Q: What does PET-MAD-S 1.6 (machine-learned potential) give for Li5AuCl6 (C2/m)?
A: The E_form is -1.7 eV atom⁻¹.